Simulation summary

[MACE-MPA-0 (machine-learned potential)] ordered InGa0.5Al0.5O3 (space group R3): volume = 11 Å³ per atom